Calculated properties

Formula  Symmetry  Functional  Stiffness matrix element C11 [GPa]  Stiffness matrix element C12 [GPa]  Stiffness matrix element C13 [GPa]  Stiffness matrix element C22 [GPa]  Stiffness matrix element C23 [GPa]  Stiffness matrix element C33 [GPa]
diindium pentatelluride(I)  Cc  r2SCAN+rVV10  48.8  13.6  11.4  32.2  9.1  28.3